When Ge on Ga's site in ZnInGaO4 in R3m (ordered model, charge +1, no free-carrier scattering, 1e20 defects/cm³) is calculated with PBEsol (partly with r²SCAN force constants) + T-matrix and Boltzmann transport (remark: the same calculation in r2SCAN missed its lab check on dopants that give free carriers; the real, disordered material conducts heat much less well), the mean phonon-defect scattering rate from the mass change alone (1.5 THz) is 0.0011 ns⁻¹.
We ran r²SCAN + T-matrix and Boltzmann transport on Mn on Ga's site in beta-Ga2O3 in C2/m (octahedral Ga site, neutral, 4 unpaired electrons, 1e20 defects/cm³) (remark: this method missed its lab check; leaves out scattering by the defect's spin or reorientation; the longest shear waves are probably too slow) and found that its mean phonon-defect scattering rate from the mass change alone (1 THz) is 0.0036 ns⁻¹.